DFT results

r2SCAN+rVV10 run on Ta4NiP (P4/mcc) finished: formation enthalpy = -0.52 eV/atom
LDA run on ZrTi2C3 (I4/mmm), (110) surface, 4.4 Å film finished: density of states N(E) averaged over approximately E_F ± 0.2 eV = 0.226 states/eV per atom